First-principles data

Within r²SCAN+rVV10, the reaction Hf(tfac)3* + Htfac(g) → Hf(tfac)4* + H* (on O) (tfac = trifluoroacetylacetonate) at a top Hf atom (originally bonded to 6 O) on adsorbate-free m-HfO2(-111) (surface area of 1.31 nm² per cell) (remark: not checked against measurements; a state may be metastable; crowded by its periodic images) is found to have a ΔE_rxn for the ligand-uptake step of -1.77 eV.

Within DD-PBE0, interstitial chlorine in amorphous indium gallium zinc oxide (In:Ga:Zn = 10:1:1) (at a site where it rests at charge -1 as a chloride ion, with Cl bonded to In at 2.59 Å, In at 2.82 Å, In at 2.86 Å, In at 2.91 Å, Fermi level at the conduction band minimum, against ½Cl2) (remark: a learned potential made the glass; not checked against measurements; one site in one model) is found to have an E_f (q = -1) of 0.06 eV.

(cyclopentadienyl)tris(dimethylamido)hafnium adsorbed on a full inhibitor layer of trichloro(propyl)silane (bound by Si(nPr)Cl3 + H* → SiC3H7Cl2* + HCl; 2.5 per nm²), less one molecule per cell, on OH-terminated amorphous HfO2 (6.7 OH nm⁻²) (A = 1.19 nm² per cell) was studied in optB88-vdW//r²SCAN+rVV10 (remark: not checked against measurements; one patch of a glass that a learned potential made), where its non-dissociative adsorption energy (negative if bound) equals -1.41 eV.

The reaction Zn* + 2 F* + HCOOH(g) → Zn vacancy + ZnF(HCOO)(g) + HF(g) at a top Zn atom (originally bonded to 4 F and 1 O) on fluorinated ZnO(10-10) in the wurtzite structure, 11.9×10¹⁴ F/cm² (surface area of 1.34 nm² per cell) was studied in RPBE//r²SCAN+rVV10 (remark: r2SCAN+rVV10 missed its lab check on which materials etch; the surface is metastable, as it has a lower form), where its net reaction energy per atom removed equals 1.39 eV.

a pair of neutral Ne and Tc atoms in vacuum (lowest electronic state found, relative to the separated-atom limit) was studied in scalar-relativistic CCSD(T) (remark: not checked against measurements), where its interatomic potential at 0.3 Å equals 3283.9 eV, its interatomic potential at 0.35 Å equals 2242.7 eV, its interatomic potential at 0.4 Å equals 1598.0 eV, its interatomic potential at 0.45 Å equals 1172.9 eV, its interatomic potential at 0.5 Å equals 867.9 eV and its interatomic potential at 0.6 Å equals 473.0 eV.

A Ga atom (neighbours O at 1.78, 1.85 and 1.90 Å; H at 1.59 Å; nearest metal In at 3.08 Å; 1.59 Å from the defect) at an O vacancy holding one H (charge -1; as H on metal; the missing O was bonded to 2 In and 1 Ga; nearest metals Ga at 1.8 Å, In at 2.2 Å, In at 2.2 Å, Ga at 3.4 Å and In at 3.5 Å) in amorphous indium gallium zinc oxide with an atomic ratio of In:Ga:Zn = 2:3:1 was studied in r²SCAN (remark: such values missed their lab check; a learned potential made the glass; it may ionize in a larger cell; metals trap two of the electrons, and in HSE06 such forms are almost never as stable as charge +1; includes a lasting rearrangement of the glass), where its ⁷¹Ga QCC (C_Q) equals -24.1 MHz and its electric field gradient asymmetry parameter equals 0.61.

An In atom (bonded to 4 As at 2.62 Å; 0.7 Å into the In0.5Al0.5As from the interface) in a stack of coherent epitaxial film of In0.5Al0.5As on the (001) surface of In0.5Ga0.5As was studied in PBEsol ΔSCF on HSE06 geometries (remark: atoms' shifts narrowly missed their lab check; one small model of the interface; the alloy is an ordered stand-in; includes this model's interface dipole), where its In 3d BE shift (reference: mean peak position inside the In0.5Ga0.5As) equals 0.05 eV, its initial-state In 3d binding-energy shift with respect to the average line position in the In0.5Ga0.5As interior equals 0.03 eV and its core-hole screening contribution to the In 3d shift with respect to the average line in the interior of the In0.5Ga0.5As equals 0.02 eV.

Cu impurity at the bcc Mo Σ5 (210)[001] symmetric tilt GB (on Mo sites, solute coverage 1.13 atoms/nm²) was studied in r²SCAN, where its closest Cu-Mo approach equals 2.49 Å, its Bader charge on the copper solute equals -0.63 e and its grain boundary expansion relative to the clean boundary, measured along the boundary normal equals -0.05 Å.